Within DFT (r2SCAN), the (110) surface of YPtPdIn in F-43m (7.1 Å film) is found to have a vacuum work function of 3.73 eV.